Ga in place of one Mo atom 4.0 Å below the stepped Mo(321) surface; rev-vdW-DF2; vertical position of Ga above the clean surface's outermost atoms: -4.03 angstrom; off-center displacement of Ga: 0.03 angstrom; minimum Ga–Mo interatomic distance: 2.74 angstrom; AIM atomic charge q_Ga: -0.16 e; maximum host-atom displacement: 0.06 angstrom
NiO⁺ + H + 2e⁻ channel in electron ionization of gaseous Ni(O)H; CCSD(T)//ωB97X-D3(BJ) (remark: not checked against measurements; a ground state's spin is unsure); thermochemical onset at 0 K: 10.99 eV
polar Pca2₁ phase of HfO<sub>2</sub> with 12.5 cat.% In and 12.5 cat.% Nb, fully relaxed, one Hf<sub>24</sub>In<sub>4</sub>Nb<sub>4</sub>O<sub>64</sub> SQS, uniform switching through the tetragonal P4_2/nmc structure; DFT-PBEsol (remark: the same calculation in r2SCAN+rVV10 missed its lab check; the tetragonal structure is no minimum here, so the path may pass by others; real films switch at far lower fields); theoretical intrinsic coercivity from the steepest slope of the polarization-reversal path, forward: 12.9 MV/cm; theoretical intrinsic coercivity from the steepest slope of the polarization-reversal path, backward: 13.2 MV/cm
bare alpha-Al<sub>2</sub>O<sub>3</sub>(0001), etch step HF(g) → F (on 1 Al) + H (on 1 O) (HF splitting its H-F bond, starting over Al and O), lateral cell area of 1.37 nm²; RPBE//r2SCAN+rVV10 (remark: not checked against measurements); energy of the product relative to the separated reactants: -2.06 eV
gas-phase ion-pair dissociation e⁻ + CCl<sub>2</sub>I<sub>2</sub> → CCl<sub>2</sub>I⁺ + I⁻ + e⁻; CCSD(T)//ωB97X-D3(BJ) (remark: not checked against measurements); thermochemical onset at 0 K: 6.48 eV
gas-phase dissociative ionization e⁻ + Si(nBu)F2 → Si(nBu)F + F⁺ + 2 e⁻; ωB97M-V//ωB97X-D3(BJ) (remark: not checked against measurements); thermochemical onset at 0 K: 22.47 eV
CH<sub>3</sub>C(C)CH<sub>3</sub>* dissociation to CH<sub>3</sub>C(C)CH<sub>2</sub>* + H* at the (111) surface of iridium; RPBE//rev-vdW-DF2 (remark: not checked against measurements); surface reaction energy ΔE, each adsorbate in its own cell: 0.14 eV
InGaZnO<sub>4</sub> (indium gallium zinc oxide) (space group P2/m), Tc dopant on a Ga site, cation-ordered structure, total magnetic moment 1 μB for q = +3 and 2 μB for q = +2; DD-r2SCAN; configuration coordinate displacement ΔQ for the +3/+2 transition: 2.19 amu^½ Å; largest single-atom relaxation between charge states +3 and +2: 0.09 angstrom
loss of one H atom from adsorbed CH<sub>3</sub>CH to the Ni/Si-terminated NiSi(111) surface, leaving CH<sub>2</sub>CH* and H*; harmonic transition-state theory on rev-vdW-DF2 (remark: this method missed its lab check on barriers); log10(k<sub>f</sub>/s⁻¹) at 200 °C: 0.0; log10(k<sub>f</sub>/s⁻¹) at 300 °C: 2.2; log10(k<sub>f</sub>/s⁻¹) at 400 °C: 3.7; common logarithm of the rate constant of the back reaction in s⁻¹ per site, at 300 °C and unit coverages: -3.6
diamond cubic elemental silicon, interstitial Mn atom adjacent to substitutional B, charge +1, spin 5/2, about C3v symmetry, nucleus: B with 4 Si at 2.09 to 2.18 Å and 1 Mn at 2.21 Å, part of the defect, 2.21 Å from the atom with the most spin; DD-PBE0 on HSE06 geometries; isotropic hyperfine parameter a for ¹¹B: -5.09 MHz; dipolar hyperfine coupling T of ¹¹B (A∥ = a<sub>iso</sub> + 2T): 0.70 MHz; boron-11 quadrupole coupling constant (QCC): -0.70 MHz; site spin magnetisation (Voronoi-cell integration): 0.079 electrons
clean Si(001)-2×1, with one C atom just under the site, reaction Si2H6(g) → Si2H5* + H* (dissociative adsorption) at the two atoms of one dimer (bare Si and bare Si), 2.36 nm² cell; r2SCAN+rVV10; interatomic distance of the newly created Si-Si bond in the reaction product: 2.35 angstrom; new H-Si bond length in the product: 1.49 angstrom
SiBr<sub>2</sub>I<sub>2</sub>(a) → SiBrI<sub>2</sub>(a) + Br(a) on the Si-terminated (111) face of TiSi<sub>2</sub>, Strukturbericht C54; harmonic transition-state theory on r2SCAN+rVV10//rev-vdW-DF2 (remark: the same calculation in rev-vdW-DF2 missed its lab check on barriers; the path may rise further; only an estimate, as no saddle converged; further bonds break past the saddle); log10(k<sub>f</sub>/s⁻¹) at 200 °C: 7.3; log10(k<sub>f</sub>/s⁻¹) at 300 °C: 8.3; log10(k<sub>f</sub>/s⁻¹) at 400 °C: 9.0; common logarithm of the rate constant of the back reaction in s⁻¹ per site, at 300 °C and unit coverages: -1.2; log10 of the reactive sticking probability at 300 °C: -4.0
monoclinic hafnium(IV) oxide (space group P2<sub>1</sub>/c), vacancy on the O sublattice adjacent to a F dopant on an O site, charge 0, spin 1/2, on the O site with 4 Hf at a mean 2.20 Å and the O site with 3 Hf at a mean 2.08 Å, about C1 symmetry, nucleus: O with 4 Hf at 2.11 to 2.25 Å, 3.92 Å from the atom with the most spin; hybrid DFT (HSE06); a<sub>iso</sub>(¹⁷O): -5.90 MHz; electron–nuclear dipolar coupling constant T for ¹⁷O (A∥ = A<sub>iso</sub> + 2T): -3.50 MHz; quadrupolar coupling constant χ of oxygen-17: -1.40 MHz; asymmetry parameter η: 0.14; site spin magnetisation (Voronoi-cell integration): 0.048 electrons; atomic s spin population ρ<sub>s</sub> (PAW sphere): 0.001 electrons
Al at the Σ13 (31-40) symmetric tilt grain boundary about [0001] in hcp Ru, 1 solute atom per 0.83 nm²; DFT (r2SCAN) (remark: only its sign was checked against measurements; the host has moments that may be an artifact); Rice-Wang strengthening energy per solute atom (positive = strengthening, negative = embrittling), solute in its most stable site on either fracture surface: -0.70 eV; change in ideal work of separation per area, solute in its most stable free-surface site on either side: -0.13 J/m^2
otherwise H-terminated Ge(110), band of the antisymmetric deformation of SiH3 bonded to Si (2 modes per cell) at the reacting site after the step Si2H6(g) → Si2H5* + H* (at two bonded surface atoms (bare Ge and bare Ge)), lateral cell size 1.4 nm²; r2SCAN+rVV10 (remark: the product may have lower forms); harmonic wavenumber of the lowest mode in the band: 938 cm⁻¹; highest harmonic frequency in the band: 951 cm⁻¹
a Si dangling bond (backed by two Si and one O) near the interface of SiO2 on Si0.75Ge0.25(001) strained to Si, 0.7 Å into the Si0.75Ge0.25 from interface 2, total charge 0, reaction: Si• + H2O → Si-OH + H; hybrid DFT (HSE06) (remark: one path at one site in one model; the released atom ends up bonded, not free; an end point may not be fully relaxed; the path dips below its start; not checked against measurements); reaction energy, ΔE: -0.99 eV